Simulation summary

DFT-HSE06 run on normal spinel magnesium aluminum oxide finished: high-frequency dielectric constant ε∞ = 2.87, frequency of the softest optical mode at the Brillouin-zone center = 267 cm⁻¹, highest Γ-point phonon frequency including LO–TO splitting = 859 cm⁻¹ [lab value: electronic permittivity = 2.95 (square of refractive index, labelled sodium D line)]
DFT-r2SCAN run on CaCu2Ge2 (space group I4/mmm) finished: maximum phonon frequency ω_max at the Gamma point (no NAC) = 230 cm⁻¹, wavenumber of the softest optical phonon = 63 cm⁻¹, vibrational frequency of calcium moving in phase with its own copies = 166 cm⁻¹
r²SCAN+D4 run on LaZnGeI (space group P-3m1) finished: heat of formation = -1.01 eV/atom
r²SCAN+rVV10 run on Rb2PbSb4Te8 (space group P2/m) finished: heat of formation = -0.41 eV/atom